Computed values

monoclinic Ir3Si5 (P21/c), (010) surface plane, terminated by half a layer of Ir2Si2 over Si, 2 Ir, Si, Si, 2 Si, 2 Ir, Si, Si, Ir, 2 Si, 2 Si, Ir, Si, Si, 2 Ir, 2 Si, Si, Si, 2 Ir, Si, Ir2Si2 and Si, from the bulk band edges by r2SCAN meta-GGA -> E_vac − E_VBM 4.83 eV